Crystal & Space group & Method & Result & lab value \\
\hline
rhombohedral Cu2SnP & R-3m & r2SCAN & mass density 6.60 g/cm^3; energy relative to competing phases 185 meV atom⁻¹; cohesive energy E_c 3.52 eV atom⁻¹; total DOS at the Fermi energy 0.28 per eV per atom & - \\
hexagonal AlAs2O6 & P63 & r2SCAN & mass density 4.04 g/cm^3; energy relative to competing phases -2 meV atom⁻¹; cohesive energy E_c 4.80 eV atom⁻¹ & - \\
monoclinic Ag4V2O7 & C2 & r2SCAN & mass density 5.97 g/cm^3; cohesive energy E_c 4.58 eV atom⁻¹ & - \\
monoclinic RbGaSe2 & C2/c & r2SCAN & mass density 4.29 g/cm^3; energy relative to competing phases -69 meV atom⁻¹; cohesive energy E_c 3.31 eV atom⁻¹ & - \\
hexagonal Ac2CuGa3 & P6/mmm & r2SCAN & mass density 7.89 g/cm^3; energy relative to competing phases 32 meV atom⁻¹; cohesive energy E_c 3.82 eV atom⁻¹; total DOS at the Fermi energy 0.94 per eV per atom & - \\
Cu2PoO4 & I41/a & r2SCAN+U+rVV10 & mass density 8.51 g/cm^3; energy relative to competing phases -12 meV atom⁻¹ & - \\
CsCu6O8 & Pmmm & r2SCAN & mass density 4.84 g/cm^3; energy relative to competing phases 14 meV atom⁻¹; cohesive energy E_c 3.93 eV atom⁻¹; total DOS at the Fermi energy 0.23 per eV per atom & - \\
Rh5IrAs3 & I-4m2 & r2SCAN & mass density 11.15 g/cm^3; energy relative to competing phases 38 meV atom⁻¹; cohesive energy E_c 5.22 eV atom⁻¹; total DOS at the Fermi energy 0.34 per eV per atom & - \\
rhombohedral LiNbO2 & R3m & r2SCAN & mass density 5.69 g/cm^3; energy relative to competing phases 26 meV atom⁻¹; cohesive energy E_c 6.00 eV atom⁻¹ & - \\
Sr3B2N4 & P212121 & r2SCAN & mass density 3.86 g/cm^3; energy relative to competing phases -119 meV atom⁻¹; cohesive energy E_c 5.39 eV atom⁻¹ & Sr3B2N4 (α, cubic, Im-3m): density 3.8 g/cm³ (calculated from X-ray cell) \\
tetragonal Ta7Sb2O & I4/mmm & r2SCAN & mass density 13.50 g/cm^3; energy relative to competing phases 215 meV atom⁻¹; cohesive energy E_c 6.72 eV atom⁻¹; total DOS at the Fermi energy 0.45 per eV per atom & - \\
Ca3Cu12NiO16 & Fmm2 & HSE06 & mass density 5.80 g/cm^3; energy relative to competing phases 81 meV atom⁻¹ & - \\
monoclinic ZrTa2C3 & C2/c & r2SCAN & mass density 11.60 g/cm^3; energy relative to competing phases 0 meV atom⁻¹; cohesive energy E_c 8.23 eV atom⁻¹; total DOS at the Fermi energy 0.26 per eV per atom & - \\
LiMg2Al2PTe4 & Cc & r2SCAN & mass density 3.72 g/cm^3; cohesive energy E_c 3.31 eV atom⁻¹ & - \\
triclinic K8HC15O(OH)7 & P-1 & r2SCAN+rVV10 & mass density 2.19 g/cm^3; cohesive energy E_c 5.08 eV atom⁻¹; total DOS at the Fermi energy 0.004 per eV per atom & - \\
monoclinic Cu2B2SeS3 & C2 & r2SCAN & mass density 4.57 g/cm^3; energy relative to competing phases 21 meV atom⁻¹; cohesive energy E_c 4.31 eV atom⁻¹ & - \\
trigonal ZnSe & P-3m1 & r2SCAN+rVV10 & mass density 4.31 g/cm^3; energy relative to competing phases 117 meV atom⁻¹; cohesive energy E_c 2.90 eV atom⁻¹ & ZnSe (F-43m): density 5.266 g/cm³, cohesive energy 2.58 eV per atom (heats of formation) \\
SbSe2 & P-3m1 & r2SCAN+rVV10 & mass density 5.83 g/cm^3; cohesive energy E_c 2.92 eV atom⁻¹; total DOS at the Fermi energy 0.523 per eV per atom & - \\
orthorhombic GaRhSiO5 & Pnnm & r2SCAN & mass density 4.95 g/cm^3; energy relative to competing phases 63 meV atom⁻¹; cohesive energy E_c 5.40 eV atom⁻¹ & - \\
trigonal Ti3Ag2B4 & P-3m1 & r2SCAN & mass density 6.40 g/cm^3; energy relative to competing phases 60 meV atom⁻¹; cohesive energy E_c 5.66 eV atom⁻¹; total DOS at the Fermi energy 0.39 per eV per atom & - \\
orthorhombic K3Cu2Au12 & Cmmm & r2SCAN & mass density 12.03 g/cm^3; energy relative to competing phases 52 meV atom⁻¹; cohesive energy E_c 3.21 eV atom⁻¹; total DOS at the Fermi energy 0.24 per eV per atom & - \\
Ti2TaNbC4 & I-4m2 & r2SCAN & mass density 8.12 g/cm^3; energy relative to competing phases 0 meV atom⁻¹; cohesive energy E_c 7.65 eV atom⁻¹; total DOS at the Fermi energy 0.27 per eV per atom & - \\
monoclinic AgAuV2O6 & C2/c & r2SCAN+U & mass density 5.61 g/cm^3; energy relative to competing phases 56 meV atom⁻¹ & - \\
rhombohedral KPb2BiSe2S2 & R-3m & r2SCAN & mass density 6.35 g/cm^3; energy relative to competing phases 6 meV atom⁻¹; cohesive energy E_c 3.26 eV atom⁻¹ & - \\